Computed values

ωB97X-D3(BJ) predicts that gaseous ScEt2(OH)⁺ (doublet, cation of: diethyl(hydroxo)scandium) has a q_Hirshfeld(Sc) of 0.74 e, a least positive Hirshfeld charge on one ethyl ligand of 0.03 e, a most positive Hirshfeld charge on one ethyl ligand of 0.43 e, a Hirshfeld charge of the hydroxo ligand of -0.19 e, a Hirshfeld spin density on Sc of 0.12 and a lowest Hirshfeld spin population on one ethyl ligand of 0.01.